Bi2CaO6Ti [No. 146], pressure: 8 GPa
functional: GGA-PBEsol
median energy of the optical transitions: 5.744 eV

F8InNa5 [No. 82]
functional: sX-LDA
remark: doubtful: differences from other cells or methods may come from unequal k-meshes, smearings or other settings
median energy of the optical transitions: 16.89 eV

Ca2H2O3 [No. 164], uniaxial [11-20] strain of +1.6%
functional: r²SCAN+rVV10
median energy of the optical transitions: 10.37 eV
energy relative to the unstrained cell: 0.935 meV/atom
uniaxial stress, positive in tension: 1.855 GPa

CaSnN2 [P4/nmm], on the lattice of CaZrN2
functional: HSE06+BSE
median energy of the optical transitions: 5.333 eV

AsF6RbTl2 [No. 225]
functional: G0W0+BSE
median energy of the optical transitions: 7.259 eV

Ga2Se3 [No. 62], fixed Sb2Se3 cell
functional: rev-vdW-DF2
median energy of the optical transitions: 3.581 eV

C2Mg [No. 136], +1.6% (001) biaxial strain
functional: GGA-PBEsol
median energy of the optical transitions: 6.402 eV
energy relative to the unstrained cell: 4.107 meV/atom
mean in-plane stress, positive in tension: 3.357 GPa

MoO3 [Cc]
functional: r2SCAN meta-GGA
median energy of the optical transitions: 4.998 eV

AgH4WNS4 [I-4]
functional: TASK
median energy of the optical transitions: 5.841 eV

AgF6KPt [No. 149], -2% (0001) biaxial strain
functional: GGA-PBEsol
median energy of the optical transitions: 7.002 eV
energy relative to the unstrained cell: 2.705 meV/atom
mean in-plane stress, positive in tension: -1.143 GPa

HfSe3Sr [No. 38], fixed BaHfSe3 cell
functional: r2SCAN meta-GGA
median energy of the optical transitions: 3.559 eV

ClHNa2 [No. 123]
functional: HSE06+BSE
median energy of the optical transitions: 5.209 eV

ClN3Pb [No. 11]
functional: r2SCAN meta-GGA
median energy of the optical transitions: 5.805 eV

CuLi2S4Sb [No. 7], -2% (001) biaxial strain
functional: GGA-PBEsol
median energy of the optical transitions: 4.169 eV
energy relative to the unstrained cell: 3.446 meV/atom
mean in-plane stress, positive in tension: -1.221 GPa

ordered Cd0.125Zn0.875S0.875Se0.125 [No. 156]
functional: SCAN
median energy of the optical transitions: 6.536 eV

MnSe [No. 164], -2% (0001) biaxial strain
functional: HSE06 hybrid DFT
remark: doubtful: the result may have an error that comes from the set-up or the analysis
median energy of the optical transitions: 6.518 eV

Ag2Br5HfI [No. 107]
functional: rev-vdW-DF2
median energy of the optical transitions: 5.923 eV

H6MgPbSr [No. 156], applied [0001]–[1-100] shear of +1.2%
functional: GGA-PBEsol
median energy of the optical transitions: 4.008 eV
energy relative to the unstrained cell: 0.166 meV/atom
shear stress: 0.383 GPa

HfGeO4 [Cmmm], -3.6% biaxial strain in the (100) plane, other dimensions held
functional: GGA-PBEsol
median energy of the optical transitions: 9.875 eV
energy relative to the unstrained cell: 59.40 meV/atom
mean in-plane stress, positive in tension: -25.87 GPa

BeCd2Te3 [Cmc21]
functional: r2SCAN meta-GGA
median energy of the optical transitions: 4.774 eV

Co3IrP4Ti4 [No. 215]
functional: mBJ
median energy of the optical transitions: 3.470 eV

LaOSe [No. 64]
functional: evGW0@PBEsol
median energy of the optical transitions: 8.236 eV

B8 BaO, -0.8% (11-20) biaxial strain
functional: G0W0+BSE
median energy of the optical transitions: 7.090 eV

INiO6Rb [No. 149]
functional: HSE06 hybrid DFT
remark: doubtful: two programs disagree under PBEsol
median energy of the optical transitions: 6.542 eV

ordered Si0.5Ge0.5 [No. 115], +1.5% (100) biaxial strain
functional: r2SCAN meta-GGA
median energy of the optical transitions: 3.882 eV
energy relative to the unstrained cell: 5.531 meV/atom
mean in-plane stress, positive in tension: 2.843 GPa

AgCdInMgS4 [No. 8]
functional: MS0
median energy of the optical transitions: 6.211 eV

O8PtS2 [No. 12]
functional: r²SCAN+rVV10
median energy of the optical transitions: 6.783 eV

AuO7S2Ta [No. 63]
functional: vdW-DF2
median energy of the optical transitions: 6.821 eV

Ag2Cl3Li [No. 65]
functional: DD-RSH-CAM
median energy of the optical transitions: 11.58 eV

ordered In0.5Ga0.25Al0.25N [No. 38], uniaxial [100] strain of +0.5%
functional: AK13
median energy of the optical transitions: 7.208 eV

Rb2GeBr3Cl2I [Cm], Cm order with 60% unlike pairs
functional: HSE06 hybrid DFT
median energy of the optical transitions: 7.949 eV

Br2Pb3Te2 [No. 12], -1.5% (001) biaxial strain
functional: r2SCAN meta-GGA
median energy of the optical transitions: 3.341 eV
energy relative to the unstrained cell: 3.000 meV/atom
mean in-plane stress, positive in tension: -0.820 GPa